Simulation summary

| formula | symmetry | case | method | result |
|---|---|---|---|---|
| WMoP2I2 | Pmc21 | -3% biaxial strain in the (010) plane | rev-vdW-DF2 | atomic volume 21.1 Å^3/atom |
| trigonal PbGe2C3 | P3m1 | - | PET-OMat-S (machine-learned potential) | minimum optical phonon frequency ω_min at the Γ point (imaginary modes negative) 77.53 cm⁻¹ |